the reaction cyclo[C(CCH)CCHCHCHCH]* → cyclo[C(C)CCHCHCHCH]* + CH* on Mo(110) precovered with 10.7 O per nm², 1.12 nm² cell
functional: RPBE//rev-vdW-DF2
remark: the layer rearranges into a higher form than its reference, and a lower one may exist; the layer has a lower arrangement that the search missed; the barrier may be too high, as the path starts above the reactants' lowest state
Ea from the adsorbed reactant: 1.75 eV

cyclo[C(CHC)CH(O)CHCHCHCH]* + * → cyclo[C(CHC)CH(O)CCHCHCH]* + H* over Ru(10-15)
functional: optB88-vdW//rev-vdW-DF2
remark: the same calculation in rev-vdW-DF2 missed its lab check
Ea from the adsorbed reactant: 1.54 eV